Simulation summary

r2SCAN+U gives CaF5Ti (C2/c, No. 15) an isochoric specific heat at 298 K of 0.806 J/(g K). r2SCAN+rVV10 predicts that La2S4Zn (Pnma, No. 62) has an isochoric specific heat at 298 K of 0.345 J/(g K). r2SCAN+U+rVV10 gives CoMn2O6 (C2/m, No. 12) an isochoric specific heat at 298 K of 0.574 J/(g K). r2SCAN+U predicts that ilmenite-type manganese metastannate has an isochoric specific heat at 298 K of 0.441 J/(g K).